DFT results

Crystal; Symmetry; System; Theory; Calculated widest gap near the Fermi level [eV]; Calculated gap between filled and empty levels [eV]; Net spin moment of the cell [μB]; Largest spin moment on one atom [μB]
KInBr3; P-3; Ca substituting for K (9-fold site), 1 in 8; DD-r²SCANH; 2.216; 1.866; 1; 0.272